With PBEsol, we obtain for TaWMo$_4$ (Cmmm) (-1% equibiaxial strain in (010)) a density of electronic states g(E) within roughly 0.2 eV on either side of the Fermi level of 0.482 states/eV per atom, a total energy per atom referenced to zero strain of 5.400 meV atom⁻¹ and an average in-plane normal stress (+ tensile, − compressive) of -5.647 GPa.
Calculations on WMo$_2$Al (Ama2) with SCAN yield a density of electronic states g(E) within roughly 0.2 eV on either side of the Fermi level of 0.444 states/eV per atom.
Calculations on Na$_2$Fe$_2$OS$_2$ (I4/mmm) with r²SCAN (remark: doubtful: the run may have ended in a false, metastable or unconverged electronic or spin state) yield a density of electronic states g(E) within roughly 0.2 eV on either side of the Fermi level of 0.317 states/eV per atom and an electron spin polarization in an energy window around E$_F$ of -99.82 %.
Calculations on MoIr$_2$CuAl$_4$ (P4mm) with MS-PBEl yield a density of electronic states g(E) within roughly 0.2 eV on either side of the Fermi level of 0.407 states/eV per atom, an electron spin polarization in an energy window around E$_F$ of 25.66 % and a maximum local spin moment of 0.611 μ_B.
Calculations on CaPdAl$_6$ (P4/mmm) (biaxially strained by -2.4% in the (001) plane, cell otherwise fixed) with PBEsol yield a density of electronic states g(E) within roughly 0.2 eV on either side of the Fermi level of 0.290 states/eV per atom, a total energy per atom referenced to zero strain of 12.06 meV atom⁻¹ and an average in-plane normal stress (+ tensile, − compressive) of -4.480 GPa.
With AM05, we obtain for ordered ScSi$_{1.5}$Ge$_{0.5}$ (R$\bar{3}$m) a density of electronic states g(E) within roughly 0.2 eV on either side of the Fermi level of 0.805 states/eV per atom.
Calculations on BaZnGa$_2$Al (I$\bar{4}$m2) with PBEsol yield a density of electronic states g(E) within roughly 0.2 eV on either side of the Fermi level of 0.331 states/eV per atom.
Calculations on L12 TiNi$_3$ (Pm$\bar{3}$m) with PBEsol yield a density of electronic states g(E) within roughly 0.2 eV on either side of the Fermi level of 0.458 states/eV per atom, a mean carrier speed at the Fermi energy of 1.988 10⁵ m/s, a Voigt–Reuss–Hill shear modulus of 109.9 GPa, a Young's modulus (Voigt–Reuss–Hill average) of 281.9 GPa, an elastic tensor component C$_{11}$ of 325.2 GPa and an elastic tensor component C$_{12}$ of 162.0 GPa.
With r2SCAN-L, we obtain for Hf$_2$Pd (I4/mmm) a density of electronic states g(E) within roughly 0.2 eV on either side of the Fermi level of 0.659 states/eV per atom and a mean carrier speed at the Fermi energy of 4.450 10⁵ m/s.
Calculations on ZrRh$_2$ (Fd$\bar{3}$m) (in the unit cell of ZrCo$_2$) with LDA yield a density of electronic states g(E) within roughly 0.2 eV on either side of the Fermi level of 0.859 states/eV per atom.
With PBEsol, we obtain for InGa$_3$P$_3$Bi (R3m) a density of electronic states g(E) within roughly 0.2 eV on either side of the Fermi level of 0.110 states/eV per atom.
With PBEsol, we obtain for Ni$_2$AlSi$_2$ (P$\bar{3}$m1) a density of electronic states g(E) within roughly 0.2 eV on either side of the Fermi level of 0.282 states/eV per atom, a Voigt–Reuss–Hill shear modulus of 59.08 GPa, a Young's modulus (Voigt–Reuss–Hill average) of 158.5 GPa, an elastic tensor component C$_{11}$ of 253.0 GPa, an elastic tensor component C$_{12}$ of 134.5 GPa and an elastic tensor component C$_{13}$ of 101.3 GPa.